Computed values

orthorhombic Mg13Li3 in Amm2 / r²SCAN / interband ε2 (3 eV) 2.6 / interband ε2 (5 eV) 0.57
orthorhombic GaTi2B2 in Cmmm / r²SCAN / calculated band gap 0.0 eV
Co4B3 in C2/c / r²SCAN / log moment slope with log volume 1.69 / hydrostatic bulk modulus 260 GPa
trigonal Au3Mg2Sc in P-3m1 / r²SCAN / reflectance (450 nm) 57 % / reflectance (550 nm) 64 % / reflectance (633 nm) 72 % / reflectance (650 nm) 74 %